First-principles data

[r2SCAN+rVV10//rev-vdW-DF2] CH3O* → HCHO* + H* on Ru(10-11) (remark: not checked against measurements): reaction energy relative to isolated adsorbed species, without coadsorbate interactions = -0.46 eV
[r2SCAN+rVV10] hydrogen-passivated silicon (110) surface outside the reaction site, reaction SiH2CH3* → SiH* + CH4(g) (elimination from an adsorbed fragment; the group's CH3 leaves with one of its own H atoms) at two bonded surface atoms (Ge-SiH2CH3 and Ge-H), lateral cell area of 1.25 nm² (remark: not checked against measurements): net reaction energy to the desorbed, separated products = 1.89 eV, reaction energy to the adsorbed products, before desorption = 1.75 eV, product desorption energy = 0.15 eV
[RPBE//rev-vdW-DF2] surface reaction CH2NH* → CHNH* + H* on the Ni-terminated δ-Ni2Si(100) surface (axes b < a < c) (remark: not checked against measurements): reaction energy relative to isolated adsorbed species, without coadsorbate interactions = 0.04 eV
[r2SCAN on r2SCAN+rVV10 geometries] amorphous SiOCN with 11 at.% H (Si40O40N18C10H14 model), reaction Si-O + HF → Si-F + H-O of one molecule with one Si-O bond, one 1.64 Å bond chosen for a low-energy final state, first coordination shell 3 O + 1 C around the attacked Si and 2 Si around the leaving O, whose bond angle is 144° (remark: the same calculation in r2SCAN+rVV10 missed its lab check on reaction energies; the glass is a bond-switching model): reaction energy relative to the gas-phase molecule and the pristine glass (negative = exothermic) = -1.29 eV
[RPBE//rev-vdW-DF2] the reaction CH2N* → CH2* + N* on Mo(321) (remark: not checked against measurements): reaction energy relative to isolated adsorbed species, without coadsorbate interactions = -0.35 eV
[r2SCAN+rVV10//rev-vdW-DF2] CO(ads) → C(ads) + O(ads) on Pt(111) (remark: not checked against measurements): reaction energy relative to isolated adsorbed species, without coadsorbate interactions = 1.47 eV
[rev-vdW-DF2] the reaction Ir(CH2CHCH2)(CO)3* + O* → Ir(CH2CHCH)(CO)3* + OH* on Ir(111) (remark: this method puts whole depositions too far uphill; a bond is so stretched that an adsorbate may be little more than its pieces; a ligand is bound by another atom than usual): reaction energy relative to isolated adsorbed species, without coadsorbate interactions = 0.29 eV
[optB88-vdW//rev-vdW-DF2] surface reaction Ta(CH3O)5* + H* → Ta(CH3O)4* + CH3OH* on the Si-terminated TaSi2(10-12) surface (remark: this method puts whole depositions too far uphill): reaction energy relative to isolated adsorbed species, without coadsorbate interactions = 0.35 eV
[rev-vdW-DF2] splitting of SiCl3CH2CHCH2* into CH2CHCH2* + SiCl3* on the mixed cobalt/silicon-terminated CoSi2(110) surface (remark: not checked against measurements): reaction energy relative to isolated adsorbed species, without coadsorbate interactions = -0.36 eV
[r2SCAN+rVV10//rev-vdW-DF2] the reaction CH3CHCHC* → CH2CHCHC* + H* on N/Ti-terminated TiN(100) (remark: not checked against measurements): reaction energy relative to isolated adsorbed species, without coadsorbate interactions = 0.62 eV
[r2SCAN+rVV10] a-SiO2 with an OH site density of 4.1 sites/nm², reaction O-[C3H9Si]* + SiH2(NEt2)2 → O-SiH2(NEt2)* + [C3H9Si]NEt2 (SiH2(NEt2)2 = bis(diethylamino)silane) at a full inhibitor layer of (dimethylamino)trimethylsilane (bound by SiMe3(NMe2) + H* → SiC3H9* + C2H7N; 2.8 per nm²), less one molecule per cell,, slab cell with a surface area of 1.45 nm² (remark: not checked against measurements; one patch of a glass that a learned potential made; the slab has a lower form): reaction energy before product desorption, relative to the separated reactants = 0.16 eV, reaction energy from the separated reactants to the separated products = 0.10 eV
[optB88-vdW//r2SCAN+rVV10] bare Cu(111), reaction Hf(NMe2)4 → C8H23HfN4* + H* (by C-H scission; Hf(NMe2)4 = tetrakis(dimethylamido)hafnium) at a full inhibitor layer of pyridine (bound by pyridine → C5H4N* + ½ H2; 4.7 per nm²), 1.48 nm² cell (remark: not checked against measurements; a product has no bond to the surface, and might desorb; the inhibitors move aside, over an unknown barrier): reaction energy before product desorption, relative to the separated reactants = 1.31 eV
[r2SCAN+rVV10] H/Si(001)-(2×1), H-covered everywhere but the reaction site, reaction GeH3* → GeH* + H2(g) (elimination from an adsorbed fragment; the group's H leaves with one of its own H atoms) at the two atoms of one dimer (Si-GeH3 and Si-H), lateral cell area of 2.36 nm² (remark: not checked against measurements; the surface rearranged as it relaxed): net reaction energy to the desorbed, separated products = 1.48 eV, reaction energy to the adsorbed products, before desorption = 1.41 eV, product desorption energy = 0.07 eV
[optB88-vdW//rev-vdW-DF2] dissociation of adsorbed Ni(CH2CCH2) into adsorbed Ni and adsorbed CH2CCH2 on the Si-terminated NiSi2(111) surface (remark: this method puts whole depositions too far uphill): reaction energy relative to isolated adsorbed species, without coadsorbate interactions = -0.30 eV
[r2SCAN+rVV10] monoclinic ZrO2(-111) with a bridging hydroxyl coverage of 4.5 OH/nm², reaction OH* + CF3COOH → O2CCF3* + H2O (surface group's replacement), lateral cell area of 1.33 nm² (remark: not checked against measurements): reaction energy for the lowest-energy site found, between separated reactants and separated products = -1.31 eV
[rev-vdW-DF2 on r2SCAN+rVV10 geometries] amorphous Si28B6P4O75 (BPSG, 3 B : 2 P : 14 Si), reaction B-O + NH3 → B-NH2 + H-O of one molecule with one B-O bond, single site chosen for a low-energy product: bond length 1.36 Å, B under attack bound to 3 O, departing O bound to 1 B and 1 Si with a bond angle of 149° (remark: the same calculation in r2SCAN+rVV10 missed its lab check on reaction energies; the glass is a bond-switching model; other bonds change too): reaction energy relative to the gas-phase molecule and the pristine glass (negative = exothermic) = -0.68 eV
[r2SCAN+rVV10] H/Ge(001)-(2×1), reaction SiH2(g) + H* → SiH3* (insertion in a surface bond) at a surface Sn atom next to Ge, lateral cell area of 2.56 nm² (remark: not checked against measurements; a structure isn't fully relaxed): overall reaction energy, from the separated reactants to the product = -3.15 eV
[optB88-vdW//rev-vdW-DF2] the reaction cyclo[CCCHCHCCCHCH]* → CHCHCCCHCHCC* on Al/Ir-terminated IrAl(110) (remark: not checked against measurements): reaction energy relative to isolated adsorbed species, without coadsorbate interactions = 0.05 eV
[r2SCAN on r2SCAN+rVV10 geometries] amorphous SiN:H containing 20 at.% hydrogen (modeled as Si44N62H26), reaction Si-H + H2 → Si-H + H2 of one molecule with one Si-H bond, attack at Si bearing 1 H and 3 N, leaving H attached to 1 Si, one 1.48 Å bond chosen as representative (remark: the same calculation in r2SCAN+rVV10 missed its lab check on reaction energies; the glass is a bond-switching model; an exchange, so it measures only a rearrangement of the glass): ΔE_rxn (vs. free molecule + empty glass, by-product removed to the gas phase, negative = favourable) = 0.00 eV
[RPBE//rev-vdW-DF2] cyclo[CCCH2CH2CCCH2CH]* → cyclo[CCCH2CHCCCHCH2]* + H* on Rh(211) (remark: not checked against measurements): reaction energy relative to isolated adsorbed species, without coadsorbate interactions = 0.06 eV
[r2SCAN+rVV10//rev-vdW-DF2] the reaction COH* → OH* + C* on W(110) (remark: not checked against measurements): reaction energy relative to isolated adsorbed species, without coadsorbate interactions = -1.48 eV
[rev-vdW-DF2//r2SCAN+rVV10] Cl-covered NiAl(110) (6.5 Cl/nm² on the terrace), etch step *NiCl + *Cl → NiCl2(g) (the Ni is an adatom, and takes Cl from the terrace), A = 0.92 nm² per surface cell (remark: not checked against measurements; the open-shell product is less sure): energy change of reaction through to fully separated products = 3.03 eV
[r2SCAN+rVV10] clean (110) facet of Ta, reaction MoOCl4 → MoCl4* + O*, slab cell with a surface area of 1.23 nm² (remark: not checked against measurements): reaction energy before product desorption, relative to the separated reactants = -9.36 eV
[optB88-vdW//rev-vdW-DF2] surface reaction NH3* + F* ⟶ NH2* + HF* on the Ni/Si-terminated NiSi(111) slab (remark: not checked against measurements): reaction energy relative to isolated adsorbed species, without coadsorbate interactions = 1.63 eV
[optB88-vdW//rev-vdW-DF2] decomposition of adsorbed SiH4 to adsorbed SiH3 and adsorbed H on the silicon-terminated (10-11) face of hexagonal MoSi2 (remark: not checked against measurements): reaction energy relative to isolated adsorbed species, without coadsorbate interactions = -0.86 eV
[HSE06-D3(BJ)//r2SCAN+rVV10] amorphous Al2O3 slab with a coverage of 7.2 OH nm⁻², holding the O-Ru(PhEt)(Et-chd·H)* complex from addition of Ru(PhEt)(Et-chd) to O-H*, reaction Ru(PhEt)(Et-chd·H)* + H2 → Ru(Et-chd·H)(H2)* + PhEt (with further changes of bonds), slab cell with a surface area of 1.11 nm² (remark: not checked against measurements; one patch of a glass that a learned potential made; other bonds change too; the slab has a lower form): reaction energy from the separated reactants to the separated products = -0.02 eV
[optB88-vdW//rev-vdW-DF2] reaction tmeda* → CH3N(CH3)CH2CHN(CH3)CH3* + H* on Co(0001), tmeda: tetramethylethylenediamine (remark: not checked against measurements): reaction energy relative to isolated adsorbed species, without coadsorbate interactions = -0.11 eV